Relaxed structures from a DFT study of C on As's site next to Sn on In's site in InGaAs2 (P-4m2)

They can include metastable forms and reference structures, such as a clean host or a free molecule. Learned potentials proposed many of the starting structures, and made any amorphous part.

A periodic cell (As127CGa64In63Sn), relaxed in HSE06:
256
Lattice="-16.6389 0 11.8529 16.6389 0 11.8529 0 16.6389 -11.8529" pbc="T T T"
As 0 14.65 -10.276
Ga -2.058 14.581 -8.89
Ga 2.058 14.581 -8.889
In -0.001 16.628 -5.95
In -0.001 8.318 -5.921
In -4.155 12.485 -5.93
In -0.001 12.481 -5.93
In 4.154 12.485 -5.93
As -4.142 14.589 -4.367
As 4.14 14.589 -4.367
As 0 6.227 -4.325
As -4.159 10.401 -4.332
As -0.001 10.399 -4.33
As 4.158 10.401 -4.332
As -8.318 14.563 -4.335
As -0.001 14.562 -4.336
As 8.317 14.563 -4.335
Ga -6.24 10.404 -2.963
Ga -2.08 10.404 -2.965
Ga 2.079 10.404 -2.965
Ga 6.239 10.404 -2.963
Ga -10.401 14.561 -2.962
Ga -6.225 14.574 -2.984
Ga -2.08 14.564 -2.972
Ga 2.079 14.564 -2.972
Ga 6.224 14.574 -2.984
Ga 10.401 14.561 -2.962
Ga -2.039 6.227 -2.915
Ga 2.038 6.227 -2.915
As -2.088 8.321 -1.586
As 2.087 8.321 -1.586
As -6.234 12.491 -1.606
As -2.081 12.482 -1.597
As 2.08 12.482 -1.597
As 6.233 12.491 -1.606
In -4.171 4.13 0.03
In 4.17 4.129 0.03
In -4.171 8.317 0.009
In 0 8.278 -0.017
In 4.17 8.316 0.009
In -12.479 12.487 0.007
In -8.316 12.483 -0.004
In -4.161 12.483 -0.001
In -0.001 12.457 0
In 4.16 12.482 -0.001
In 8.315 12.483 -0.004
In 12.478 12.487 0.007
In 0 16.632 0
In 0 0.298 0.228
Sn -0.001 3.889 0.225
As -4.036 2.068 1.616
C -0.001 2.13 1.562
As 4.035 2.068 1.616
As -8.324 6.238 1.596
As -4.161 6.234 1.596
As 0 6.164 1.581
As 4.16 6.234 1.596
As 8.323 6.238 1.596
As -12.481 10.4 1.597
As -8.323 10.4 1.596
As -4.163 10.402 1.596
As 0 10.359 1.592
As 4.162 10.402 1.596
As 8.322 10.4 1.596
As 12.48 10.4 1.596
As 0 14.545 1.594
As -12.49 14.569 1.594
As -8.319 14.56 1.596
As -4.16 14.562 1.596
As 4.159 14.561 1.596
As 8.319 14.56 1.596
As 12.489 14.569 1.594
Ga -1.722 2.102 2.727
Ga 1.721 2.102 2.727
Ga -6.164 2.077 2.954
Ga 6.163 2.076 2.954
Ga -10.403 6.238 2.969
Ga -6.241 6.24 2.962
Ga -2.089 6.207 2.979
Ga 2.088 6.207 2.98
Ga 6.24 6.24 2.963
Ga 10.402 6.238 2.969
Ga -14.563 10.408 2.964
Ga -10.406 10.396 2.97
Ga -6.242 10.403 2.968
Ga -2.082 10.392 2.963
Ga 2.081 10.392 2.963
Ga 6.241 10.403 2.968
Ga 10.405 10.396 2.97
Ga 14.562 10.409 2.964
Ga -10.411 14.557 2.954
Ga -6.24 14.561 2.968
Ga -2.08 14.556 2.964
Ga 2.079 14.556 2.964
Ga 6.239 14.561 2.967
Ga 10.41 14.558 2.954
As -2.02 0.07 4.24
As 2.019 0.07 4.24
As -2.033 4.1 4.265
As 2.032 4.1 4.265
As -6.225 4.157 4.323
As 6.224 4.157 4.323
As -10.412 8.312 4.346
As -6.241 8.32 4.333
As -2.073 8.307 4.321
As 2.072 8.307 4.321
As 6.24 8.32 4.333
As 10.411 8.312 4.346
As -14.562 12.491 4.326
As -10.401 12.48 4.331
As -6.233 12.484 4.341
As -2.078 12.475 4.333
As 2.077 12.475 4.333
As 6.232 12.484 4.341
As 10.4 12.48 4.331
As 14.561 12.491 4.326
In -8.305 0.003 5.92
In -4.102 0.035 5.861
In 4.101 0.035 5.862
In 8.304 0.003 5.921
In -4.118 4.131 5.879
In 4.117 4.131 5.879
In -12.483 4.153 5.935
In -8.308 4.155 5.921
In 0 4.177 5.914
In 8.307 4.155 5.922
In 12.482 4.153 5.935
In -12.496 8.302 5.95
In -8.322 8.318 5.929
In -4.156 8.312 5.922
In -0.001 8.317 5.929
In 4.155 8.312 5.923
In 8.321 8.318 5.929
In 12.495 8.303 5.95
In -8.321 12.481 5.926
In -4.151 12.492 5.942
In 0 12.483 5.933
In 4.15 12.492 5.942
In 8.32 12.481 5.926
As -12.496 2.084 7.547
As -8.319 2.08 7.52
As -4.147 2.078 7.508
As -0.001 2.08 7.501
As 4.146 2.078 7.508
As 8.318 2.08 7.52
As 12.495 2.084 7.547
As -8.323 6.234 7.521
As -4.146 6.215 7.495
As 0 6.24 7.525
As 4.145 6.215 7.495
As 8.322 6.234 7.521
As -8.32 10.4 7.522
As -4.156 10.396 7.519
As 0 10.4 7.522
As 4.155 10.397 7.519
As 8.319 10.4 7.522
As -4.139 14.574 7.548
As 0 14.564 7.531
As 4.139 14.574 7.549
As -12.509 6.214 7.561
As 12.508 6.214 7.561
Ga -14.574 2.04 8.928
Ga 14.574 2.04 8.928
Ga -10.4 2.075 8.893
Ga -6.232 2.079 8.879
Ga -2.069 2.081 8.88
Ga 2.068 2.081 8.88
Ga 6.231 2.079 8.879
Ga 10.399 2.075 8.893
Ga -10.404 6.236 8.896
Ga -6.231 6.228 8.875
Ga -2.082 6.238 8.888
Ga 2.081 6.238 8.888
Ga 6.23 6.228 8.875
Ga 10.403 6.236 8.896
Ga -6.237 10.397 8.888
Ga -2.079 10.402 8.893
Ga 2.078 10.402 8.893
Ga 6.236 10.397 8.889
Ga -2.053 14.583 8.933
Ga 2.053 14.583 8.934
As -6.233 8.311 10.249
As 6.232 8.311 10.249
As -10.402 -0.001 10.261
As -6.238 0.004 10.254
As -2.079 0.002 10.255
As 2.078 0.002 10.255
As 6.237 0.004 10.254
As 10.401 -0.001 10.261
As -10.41 4.156 10.261
As -6.242 4.155 10.255
As -2.08 4.158 10.257
As 2.079 4.158 10.257
As 6.24 4.155 10.255
As 10.409 4.156 10.261
As -10.397 8.321 10.258
As -2.08 8.32 10.258
As 2.079 8.32 10.258
As 10.396 8.321 10.258
As -6.239 12.478 10.258
As -2.08 12.482 10.265
As 2.079 12.482 10.265
As 6.238 12.478 10.258
As -14.618 4.114 10.351
As 14.617 4.114 10.35
In -12.487 0.016 11.849
In 12.486 0.017 11.849
In -8.32 0.003 11.853
In -4.158 0.003 11.851
In 4.157 0.003 11.851
In 8.319 0.003 11.853
In -8.323 4.154 11.855
In -4.161 4.157 11.852
In -0.001 4.164 11.854
In 4.16 4.157 11.852
In 8.323 4.154 11.855
In -8.312 8.317 11.851
In -4.159 8.32 11.854
In 0 8.343 11.856
In 4.158 8.32 11.854
In 8.311 8.318 11.851
In 0 12.544 11.857
As 0 2.078 13.448
As -4.159 6.238 13.449
As 4.158 6.238 13.449
As -0.001 6.252 13.446
As 0 10.438 13.443
As -8.361 2.079 13.455
As -4.174 2.08 13.452
As 4.173 2.08 13.452
As 8.36 2.079 13.455
Ga -6.263 2.079 14.819
Ga -2.085 2.078 14.816
Ga 2.084 2.077 14.816
Ga 6.262 2.079 14.818
Ga -2.078 6.241 14.817
Ga 2.077 6.241 14.817
As -10.417 0 16.176
As -6.242 0.003 16.193
As -2.082 -0.001 16.188
As 2.081 -0.001 16.188
As 6.241 0.003 16.193
As 10.416 0 16.175
As -6.242 4.158 16.192
As -2.08 4.159 16.187
As 2.08 4.159 16.187
As 6.241 4.158 16.192
As -2.078 8.321 16.188
As 2.077 8.321 16.188
In -4.157 0.005 17.793
In 0 0.001 17.784
In 4.157 0.005 17.793
In 0 4.144 17.782
As 0 2.076 19.39
As -2.013 0.015 22.194
As 2.012 0.015 22.194

A periodic cell (As127CGa64In63Sn), relaxed in DD-r2SCAN (8% exact exchange):
256
Lattice="-16.578 0 11.8196 16.578 0 11.8196 0 16.578 -11.8196" pbc="T T T"
As -0.001 14.594 -10.243
Ga -2.052 14.526 -8.864
Ga 2.05 14.526 -8.864
In -0.001 8.287 -5.905
In -4.14 12.438 -5.913
In -0.001 12.435 -5.913
In 4.139 12.438 -5.913
In -0.001 16.566 -5.931
As -4.127 14.535 -4.35
As 4.126 14.535 -4.35
As -0.001 6.204 -4.309
As -4.144 10.362 -4.316
As -0.001 10.36 -4.314
As 4.143 10.362 -4.316
As -8.288 14.509 -4.319
As -0.001 14.507 -4.319
As 8.287 14.509 -4.319
Ga -6.217 10.365 -2.954
Ga -2.073 10.365 -2.956
Ga 2.072 10.365 -2.956
Ga 6.216 10.365 -2.954
Ga -10.364 14.507 -2.954
Ga -6.203 14.519 -2.975
Ga -2.073 14.51 -2.963
Ga 2.072 14.51 -2.963
Ga 6.202 14.519 -2.975
Ga 10.362 14.507 -2.954
Ga -2.032 6.204 -2.908
Ga 2.031 6.204 -2.908
As -2.081 8.29 -1.585
As 2.079 8.29 -1.585
As -6.212 12.444 -1.605
As -2.073 12.435 -1.595
As 2.072 12.435 -1.595
As 6.211 12.444 -1.605
As -10.363 16.576 -1.591
As 10.362 16.576 -1.591
In -4.157 4.115 0.03
In 4.156 4.114 0.03
In -0.001 8.248 -0.017
In -4.156 8.286 0.009
In 4.154 8.286 0.009
In -12.433 12.44 0.007
In -8.286 12.436 -0.004
In -4.146 12.436 -0.001
In -0.001 12.41 0
In 4.145 12.436 -0.001
In 8.285 12.436 -0.004
In 12.432 12.44 0.007
In -0.001 16.57 0
In -0.001 0.293 0.227
Sn -0.001 3.875 0.224
As -4.022 2.06 1.614
C -0.001 2.119 1.567
As 4.021 2.06 1.614
As -0.001 6.144 1.581
As -8.293 6.214 1.596
As -4.146 6.211 1.595
As 4.145 6.211 1.595
As 8.292 6.214 1.596
As -0.001 10.321 1.592
As -12.435 10.361 1.596
As -8.293 10.36 1.596
As -4.148 10.363 1.596
As 4.147 10.363 1.596
As 8.291 10.36 1.596
As 12.434 10.361 1.596
As -12.444 14.515 1.594
As -8.289 14.506 1.596
As -4.146 14.507 1.596
As -0.001 14.491 1.593
As 4.144 14.507 1.596
As 8.288 14.506 1.596
As 12.443 14.515 1.594
Ga -1.72 2.093 2.724
Ga 1.718 2.093 2.724
Ga -6.141 2.068 2.946
Ga 6.14 2.068 2.946
Ga -10.373 14.503 2.947
Ga 10.371 14.503 2.947
Ga -10.365 6.214 2.961
Ga -6.218 6.217 2.955
Ga -2.082 6.185 2.971
Ga 2.081 6.185 2.971
Ga 6.217 6.217 2.955
Ga 10.364 6.214 2.961
Ga -14.509 10.37 2.956
Ga -10.368 10.357 2.962
Ga -6.219 10.364 2.96
Ga -2.075 10.354 2.955
Ga 2.074 10.354 2.955
Ga 6.218 10.364 2.96
Ga 10.366 10.357 2.962
Ga 14.508 10.37 2.956
Ga -6.218 14.507 2.96
Ga -2.073 14.502 2.956
Ga 2.072 14.501 2.956
Ga 6.216 14.507 2.96
As -2.013 0.068 4.227
As 2.012 0.068 4.227
As -6.202 4.14 4.308
As -2.026 4.086 4.251
As 2.025 4.086 4.251
As 6.201 4.14 4.308
As -10.374 8.281 4.33
As -6.219 8.288 4.318
As -2.065 8.276 4.306
As 2.064 8.276 4.306
As 6.218 8.288 4.317
As 10.372 8.281 4.33
As -14.509 12.444 4.311
As -10.363 12.433 4.315
As -6.21 12.437 4.325
As -2.071 12.429 4.317
As 2.07 12.429 4.318
As 6.209 12.437 4.325
As 10.362 12.433 4.315
As 14.508 12.444 4.311
As -2.074 16.576 4.319
As 2.073 16.576 4.319
In -4.087 0.034 5.846
In 4.086 0.034 5.846
In -8.274 0.002 5.904
In 8.273 0.002 5.904
In -12.437 4.137 5.918
In -8.277 4.139 5.905
In -4.102 4.116 5.864
In 4.101 4.116 5.864
In 8.276 4.139 5.905
In 12.436 4.137 5.918
In -0.001 4.161 5.899
In -12.45 8.271 5.933
In -8.292 8.286 5.913
In -4.141 8.281 5.906
In -0.001 8.286 5.913
In 4.139 8.281 5.906
In 8.291 8.286 5.913
In 12.449 8.271 5.933
In -8.291 12.434 5.91
In -4.136 12.445 5.926
In -0.001 12.437 5.916
In 4.135 12.445 5.926
In 8.29 12.434 5.91
As -12.451 2.076 7.529
As -8.289 2.071 7.503
As -4.133 2.069 7.492
As -0.001 2.071 7.485
As 4.132 2.069 7.492
As 8.287 2.071 7.503
As 12.449 2.076 7.529
As -12.464 6.191 7.543
As -8.293 6.21 7.503
As -4.132 6.192 7.478
As -0.001 6.217 7.509
As 4.13 6.192 7.478
As 8.291 6.21 7.503
As 12.462 6.191 7.543
As -8.289 10.361 7.505
As -4.141 10.358 7.502
As -0.001 10.361 7.505
As 4.14 10.358 7.502
As 8.288 10.361 7.505
As -4.124 14.52 7.531
As -0.001 14.51 7.513
As 4.123 14.52 7.531
Ga -14.521 2.032 8.902
Ga 14.52 2.032 8.902
Ga -10.362 2.066 8.867
Ga -6.21 2.07 8.855
Ga -2.062 2.072 8.856
Ga 2.061 2.072 8.856
Ga 6.209 2.07 8.855
Ga 10.361 2.066 8.867
Ga -10.366 6.213 8.871
Ga -6.208 6.204 8.851
Ga -2.075 6.215 8.864
Ga 2.074 6.215 8.864
Ga 6.207 6.204 8.851
Ga 10.365 6.213 8.871
Ga -6.214 10.358 8.864
Ga -2.072 10.363 8.868
Ga 2.07 10.363 8.868
Ga 6.213 10.358 8.864
Ga -2.046 14.529 8.908
Ga 2.045 14.529 8.908
As -6.215 0.003 10.222
As -2.071 0.001 10.223
As 2.07 0.001 10.223
As 6.214 0.003 10.222
As -10.372 4.14 10.228
As -6.219 4.139 10.222
As -2.073 4.142 10.225
As 2.072 4.142 10.225
As 6.218 4.139 10.222
As 10.37 4.14 10.228
As -10.358 8.289 10.226
As -6.21 8.279 10.217
As -2.073 8.289 10.226
As 2.071 8.289 10.226
As 6.209 8.279 10.217
As 10.357 8.29 10.226
As -6.216 12.431 10.225
As -2.073 12.436 10.232
As 2.072 12.436 10.232
As 6.215 12.431 10.226
As -14.562 4.1 10.316
As 14.561 4.1 10.316
In -12.441 0.015 11.816
In -8.289 0.002 11.82
In -4.144 0.002 11.818
In 4.142 0.002 11.818
In 8.288 0.002 11.82
In 12.44 0.015 11.816
In -8.293 4.138 11.822
In -4.146 4.141 11.819
In -0.001 4.148 11.821
In 4.145 4.141 11.819
In 8.292 4.138 11.822
In -8.281 8.286 11.818
In -4.144 8.288 11.821
In -0.001 8.312 11.823
In 4.143 8.288 11.821
In 8.28 8.286 11.818
In -0.001 12.497 11.823
As -8.331 2.07 13.421
As -4.159 2.071 13.418
As -0.001 2.07 13.414
As 4.158 2.071 13.418
As 8.33 2.07 13.421
As -4.144 6.214 13.415
As -0.001 6.228 13.412
As 4.143 6.214 13.415
As -0.001 10.399 13.409
Ga -6.241 2.07 14.777
Ga -2.078 2.069 14.774
Ga 2.077 2.069 14.774
Ga 6.24 2.07 14.777
Ga -2.071 6.218 14.775
Ga 2.069 6.218 14.775
As -10.379 -0.001 16.127
As -6.22 0.002 16.144
As 6.219 0.002 16.144
As 10.378 -0.001 16.127
As -6.219 4.141 16.143
As -2.073 4.143 16.137
As 2.072 4.143 16.137
As 6.218 4.141 16.143
As -2.071 8.29 16.138
As 2.07 8.29 16.138
In -4.142 0.004 17.742
In -0.001 0 17.734
In 4.141 0.004 17.742
In -0.001 4.129 17.732
As -0.001 2.067 19.338
As -2.006 0.014 22.127
As 2.005 0.014 22.127

A periodic cell (As127CGa64In63Sn), relaxed in r2SCAN:
256
Lattice="-16.6121 0 11.8449 16.6121 0 11.8449 0 16.6121 -11.8449" pbc="T T T"
As -0.001 14.624 -10.264
Ga -2.056 14.556 -8.883
Ga 2.054 14.556 -8.883
In -0.001 8.304 -5.917
In -4.149 12.464 -5.926
In -0.001 12.461 -5.925
In 4.148 12.464 -5.926
In -0.001 16.6 -5.944
As -4.135 14.565 -4.359
As 4.134 14.565 -4.359
As -0.001 6.217 -4.318
As -4.152 10.383 -4.324
As -0.001 10.382 -4.322
As 4.151 10.383 -4.324
As -8.305 14.539 -4.327
As -0.001 14.537 -4.327
As 8.304 14.539 -4.327
Ga -6.23 10.386 -2.961
Ga -2.077 10.387 -2.963
Ga 2.076 10.386 -2.963
Ga 6.229 10.386 -2.961
Ga -10.385 14.536 -2.96
Ga -6.216 14.55 -2.982
Ga -2.077 14.54 -2.969
Ga 2.076 14.54 -2.969
Ga 6.215 14.549 -2.982
Ga 10.384 14.536 -2.96
Ga -2.036 6.217 -2.914
Ga 2.035 6.217 -2.914
As -2.085 8.308 -1.59
As 2.084 8.307 -1.59
As -6.224 12.47 -1.609
As -2.078 12.461 -1.6
As 2.076 12.461 -1.6
As 6.223 12.47 -1.609
As -10.385 16.61 -1.595
As 10.384 16.61 -1.595
In -4.166 4.123 0.03
In 4.165 4.122 0.03
In -4.164 8.303 0.009
In -0.001 8.266 -0.017
In 4.163 8.303 0.009
In -0.001 12.436 0
In -12.459 12.466 0.008
In -8.303 12.462 -0.004
In -4.155 12.461 -0.001
In 4.154 12.461 -0.001
In 8.302 12.462 -0.004
In 12.458 12.466 0.007
In -0.001 16.604 0
In -0.001 0.294 0.228
Sn -0.001 3.883 0.224
As -4.03 2.064 1.619
C -0.001 2.122 1.573
As 4.029 2.064 1.619
As -8.311 6.227 1.6
As -4.155 6.224 1.6
As -0.001 6.158 1.587
As 4.154 6.223 1.6
As 8.309 6.227 1.6
As -0.001 10.343 1.596
As -12.461 10.382 1.6
As -8.31 10.382 1.6
As -4.157 10.384 1.6
As 4.155 10.384 1.6
As 8.309 10.382 1.6
As 12.46 10.382 1.6
As -12.47 14.545 1.598
As -8.306 14.536 1.6
As -4.154 14.537 1.6
As -0.001 14.521 1.598
As 4.153 14.537 1.6
As 8.305 14.536 1.6
As 12.469 14.545 1.598
Ga -1.722 2.097 2.73
Ga 1.721 2.097 2.73
Ga -6.154 2.072 2.952
Ga 6.152 2.072 2.952
Ga -10.387 6.227 2.967
Ga -6.231 6.23 2.961
Ga -2.087 6.198 2.978
Ga 2.085 6.198 2.978
Ga 6.23 6.23 2.961
Ga 10.385 6.227 2.967
Ga -14.539 10.391 2.963
Ga -10.389 10.378 2.969
Ga -6.232 10.385 2.967
Ga -2.079 10.375 2.961
Ga 2.078 10.375 2.961
Ga 6.231 10.385 2.967
Ga 10.388 10.378 2.969
Ga 14.538 10.391 2.963
Ga -10.394 14.533 2.953
Ga -6.23 14.537 2.966
Ga -2.077 14.531 2.962
Ga 2.076 14.531 2.962
Ga 6.229 14.537 2.966
Ga 10.393 14.533 2.953
As -2.017 0.069 4.235
As 2.016 0.069 4.235
As -6.215 4.149 4.316
As -2.03 4.094 4.259
As 2.029 4.094 4.259
As 6.214 4.149 4.316
As -10.395 8.298 4.339
As -6.232 8.306 4.326
As -2.07 8.293 4.314
As 2.069 8.293 4.314
As 6.23 8.306 4.326
As 10.394 8.298 4.339
As -14.539 12.47 4.319
As -10.384 12.458 4.324
As -6.223 12.463 4.334
As -2.075 12.454 4.326
As 2.074 12.454 4.326
As 6.222 12.463 4.334
As 10.383 12.459 4.324
As 14.538 12.47 4.319
As -2.078 16.61 4.327
As 2.077 16.61 4.327
In -8.292 0.002 5.917
In -4.096 0.034 5.859
In 4.094 0.034 5.859
In 8.29 0.002 5.917
In -12.463 4.145 5.931
In -8.294 4.148 5.918
In -4.111 4.124 5.876
In 4.109 4.124 5.876
In 8.293 4.148 5.918
In 12.462 4.145 5.931
In -0.001 4.17 5.912
In -12.476 8.288 5.946
In -8.309 8.303 5.926
In -4.149 8.298 5.919
In -0.001 8.303 5.926
In 4.148 8.298 5.919
In 8.308 8.304 5.926
In 12.474 8.288 5.946
In -8.308 12.46 5.922
In -4.144 12.471 5.939
In -0.001 12.462 5.929
In 4.143 12.471 5.939
In 8.307 12.46 5.922
As -12.476 2.08 7.546
As -8.306 2.075 7.52
As -4.141 2.074 7.509
As -0.001 2.076 7.501
As 4.14 2.074 7.509
As 8.305 2.075 7.52
As 12.475 2.08 7.546
As -8.31 6.223 7.52
As -4.14 6.205 7.495
As -0.001 6.23 7.526
As 4.139 6.205 7.495
As 8.308 6.223 7.52
As -8.306 10.382 7.522
As -4.149 10.379 7.519
As -0.001 10.383 7.522
As 4.148 10.379 7.519
As 8.305 10.382 7.522
As -4.133 14.55 7.548
As -0.001 14.539 7.53
As 4.132 14.55 7.548
As -12.489 6.203 7.56
As 12.488 6.203 7.56
Ga -14.551 2.036 8.922
Ga 14.55 2.036 8.922
Ga -10.383 2.071 8.886
Ga -6.223 2.074 8.874
Ga -2.066 2.077 8.875
Ga 2.065 2.077 8.874
Ga 6.222 2.074 8.874
Ga 10.382 2.071 8.886
Ga -10.388 6.225 8.89
Ga -6.221 6.217 8.87
Ga -2.079 6.228 8.883
Ga 2.078 6.228 8.883
Ga 6.22 6.217 8.869
Ga 10.386 6.226 8.89
Ga -6.227 10.379 8.883
Ga -2.076 10.385 8.887
Ga 2.075 10.385 8.887
Ga 6.226 10.379 8.883
Ga -2.05 14.558 8.928
Ga 2.049 14.558 8.928
As -6.228 0.003 10.243
As -2.076 0.001 10.244
As 2.074 0.001 10.244
As 6.227 0.003 10.243
As -10.393 4.149 10.249
As -6.232 4.148 10.243
As 6.23 4.148 10.243
As 10.392 4.149 10.249
As -2.077 4.15 10.246
As 2.076 4.15 10.246
As -10.38 8.307 10.247
As -6.223 8.296 10.238
As -2.077 8.306 10.247
As 2.076 8.306 10.247
As 6.222 8.296 10.238
As 10.378 8.307 10.247
As -6.229 12.457 10.246
As 6.228 12.457 10.246
As -14.591 4.108 10.337
As 14.59 4.108 10.337
As -2.077 12.461 10.253
As 2.076 12.461 10.253
In -12.466 0.016 11.841
In -8.306 0.002 11.846
In -4.152 0.002 11.843
In 4.151 0.002 11.843
In 8.305 0.002 11.846
In 12.465 0.016 11.841
In -8.31 4.147 11.847
In -4.154 4.15 11.845
In 4.153 4.15 11.844
In 8.309 4.147 11.847
In -0.001 4.157 11.846
In -8.298 8.303 11.844
In -4.152 8.305 11.846
In -0.001 8.33 11.848
In 4.151 8.305 11.846
In 8.297 8.303 11.843
In -0.001 12.523 11.848
As -4.168 2.075 13.447
As -0.001 2.074 13.443
As 4.166 2.075 13.447
As -4.152 6.227 13.445
As -0.001 6.241 13.441
As 4.151 6.227 13.445
As -0.001 10.421 13.439
As -8.348 2.074 13.451
As 8.347 2.074 13.45
Ga -6.254 2.075 14.809
Ga -2.082 2.073 14.806
Ga 2.081 2.073 14.806
Ga 6.253 2.075 14.808
Ga -2.075 6.231 14.807
Ga 2.074 6.231 14.807
As -10.401 -0.001 16.16
As -6.232 0.002 16.177
As 6.231 0.002 16.177
As 10.4 -0.001 16.16
As 6.231 4.15 16.176
As -6.232 4.15 16.176
As -2.077 4.151 16.17
As 2.076 4.151 16.17
As -2.075 8.307 16.172
As 2.074 8.307 16.172
In -4.151 0.004 17.78
In -0.001 0 17.772
In 4.15 0.004 17.78
In -0.001 4.137 17.77
As -0.001 2.071 19.381
As -2.01 0.014 22.174
As 2.008 0.013 22.174
